We ran PBEsol+D3(BJ) on the (11-20) CsPbBiCl6 surface (space group P312) (slab thickness = 3.7 Å) (remark: doubtful: it includes the strain energy of another functional's geometry) and found that its surface energy is 0.3 J/m2.
When the (11-20) BeZnTe2 surface (space group P3m1) (slab thickness = 4.1 Å) is calculated with MACE-MPA-0 (machine-learned potential), the surface energy is 0.2 J/m2.
We ran PBEsol on the (110) Zr2Pt3Si4 surface (space group Cmce) (slab thickness = 7.6 Å) and found that its surface energy is 1.6 J/m2.
We ran HSE06 on the (11-20) surface of Ag2PdSn (space group P-6m2) (7.5 Å film) (remark: doubtful: it includes the strain energy of another functional's geometry) and found that its surface energy is 0.6 J/m2.
We ran HSEsol on the (010) Sr2Pd2Zn3 surface (space group C2/m) (slab thickness = 10.3 Å) (remark: doubtful: it includes the strain energy of another functional's geometry) and found that its surface energy is 1.0 J/m2.
We ran PBEsol on the (010) surface of SrCaAuZn (space group Amm2) (4.3 Å film) and found that its surface energy is 0.6 J/m2.
When the (110) CsCl-type LiTl surface (slab thickness = 16.9 Å) is calculated with mBEEF (remark: doubtful: it includes the strain energy of another functional's geometry), the surface energy is 0.5 J/m2.
We ran WC on the (100) Ta2NbGa2 surface (space group P4/mbm) (slab thickness = 10.3 Å) (remark: doubtful: it includes the strain energy of another functional's geometry) and found that its surface energy is 2.9 J/m2.
We ran WC on the (001) Pb2O3 surface (space group Pnma) (slab thickness = 8.8 Å) (remark: doubtful: it includes the strain energy of another functional's geometry) and found that its surface energy is 0.8 J/m2.
We ran r²SCAN on the (100) surface of EuC2 (space group I4/mmm) (3.8 Å film) and found that its surface energy is 0.9 J/m2.
When the (110) WPtAu surface (space group P4/nmm) (slab thickness = 9.8 Å) is calculated with r²SCAN, the surface energy is 2.3 J/m2.
When the (010) ordered Hf0.5Ti1.5Ga surface (space group Pmc2_1) (slab thickness = 8.3 Å) is calculated with rev-vdW-DF2 (remark: doubtful: it includes the strain energy of another functional's geometry), the surface energy is 2.2 J/m2.
We ran HISS+SOC on the (100) TaGeSb surface (space group P4/nmm) (slab thickness = 7.4 Å) (remark: doubtful: it includes the strain energy of another functional's geometry) and found that its surface energy is 1.7 J/m2.
We ran r²SCAN on the (100) Hf2RuSi2 surface (space group P4/mbm) (slab thickness = 18.8 Å) and found that its surface energy is 2.4 J/m2.
When the (010) CsOsNO3 surface (space group Pnma) (slab thickness = 7.3 Å) is calculated with MACE-MPA-0 (machine-learned potential), the surface energy is 0.2 J/m2.
When the (100) CoNiSi4 surface (space group Pmmn) (slab thickness = 5.6 Å) is calculated with SevenNet-l3i5 (machine-learned potential), the surface energy is 1.4 J/m2.
We ran r2SCAN+SOC on the (100) surface of LaIr2In2 (space group I4/mmm) (4.3 Å film) (remark: doubtful: it includes the strain energy of another functional's geometry) and found that its surface energy is 1.1 J/m2.
We ran SevenNet-l3i5 (machine-learned potential) on the (11-20) surface of HfTeH2 (space group R3m) (10.6 Å film) and found that its surface energy is 0.4 J/m2.
We ran PBEsol+D3(BJ) on the (110) SrSiAs2 surface (space group I-42d) (slab thickness = 5.0 Å) (remark: doubtful: it includes the strain energy of another functional's geometry) and found that its surface energy is 0.8 J/m2.
We ran PBEsol on the (10-11) surface of Y4Pd2Ag (space group R-3m) (8.4 Å film) and found that its surface energy is 1.0 J/m2.
We ran r²SCAN on the (010) surface of Sc2InAl2N5 (space group Imm2) (6.6 Å film) and found that its surface energy is 1.1 J/m2.
We ran PET-OMat-S (machine-learned potential) on the (100) RhCuSe4 surface (space group P2/m) (slab thickness = 9.6 Å) and found that its surface energy is 0.4 J/m2.
When the (001) surface of TlO4Br (space group Pnma) (3.8 Å film) is calculated with r²SCAN, the surface energy is 0.1 J/m2.
We ran PBEsol on the (100) Mg2ZrRh surface (space group I4/mmm) (slab thickness = 6.4 Å) and found that its surface energy is 1.3 J/m2.
When the (010) TlInTiF6 surface (space group Cm) (slab thickness = 6.0 Å) is calculated with PBEsol, the surface energy is 0.1 J/m2.
We ran PBEsol on the (11-20) surface of YHfN2 (space group R-3m) (8.2 Å film) and found that its surface energy is 2.7 J/m2.
When the (001) Sc5ZrRu6 surface (space group Immm) (slab thickness = 20.2 Å) is calculated with PBEsol, the surface energy is 2.1 J/m2.
We ran PBEsol on the (11-20) Sc2BiS surface (space group R-3m) (slab thickness = 5.7 Å) and found that its surface energy is 1.0 J/m2.
When the (100) Ta8Rh surface (space group I4/mmm) (slab thickness = 9.7 Å) is calculated with PET-OMat-S (machine-learned potential), the surface energy is 2.9 J/m2.
We ran LDA on the (100) Au surface (space group C2/m) (slab thickness = 8.9 Å) and found that its surface energy is 1.6 J/m2. Experiment gives Au (Fm-3m) a mean surface energy of 1.39 J/m² (at melting point).
We ran PBEsol on the (100) AgCuAl2S4 surface (space group I-42m) (slab thickness = 10.6 Å) and found that its surface energy is 1.2 J/m2.
We ran r²SCAN on the (11-20) BaNiCu2 surface (space group R-3m) (slab thickness = 6.2 Å) and found that its surface energy is 1.0 J/m2.